| Compound | Symmetry | Method | Heat of formation [eV atom⁻¹] | experimental value |
|---|---|---|---|---|
| Ruddlesden–Popper Sr3Ti2O7 | I4/mmm | r2SCAN+rVV10 | -3.47 | - |
| orthorhombic Sr₄Ge₃O₁₀ | Cmce | r2SCANh | -2.54 | - |
| BaSrDyBiO6 | F-43m | r²SCAN | -2.63 | - |
| hexagonal ScMgIn | P6₃/mmc | r²SCAN | -0.39 | - |
| Ti2Ni3Be | P63/mmc | r²SCAN | -0.41 | - |
| triclinic P₄O₇Se | P1̄ | r2SCAN+D4 | -1.67 | - |
| rhombohedral CuTaO₃ | R3̄c | r²SCAN | -2.24 | - |
| orthorhombic SrReO₄ | Pbcn | r²SCAN | -2.35 | - |
| tetragonal Sr₂AlO₃F | P4/nmm | r²SCAN | -3.43 | - |
| SrMn2F6 | Pnma | r2SCAN+U | -3.38 | - |
| tetragonal Mn₂Ni₅Ge | P4/mmm | r²SCAN | -0.23 | - |
| Sc4SbTe4 | I4/m | r²SCAN | -1.29 | - |
| orthorhombic Nb₆Mo₅Ir | Immm | r²SCAN | -0.24 | - |
| low clinoenstatite magnesium metasilicate | - | r²SCAN | -2.96 | formation enthalpy -1548.5 kJ/mol (clinoenstatite, 298 K) |
| orthorhombic NaAgAs | Imm2 | r²SCAN | -0.31 | - |
| Ca3Hf2O7 | Ccce | r²SCAN | -3.50 | - |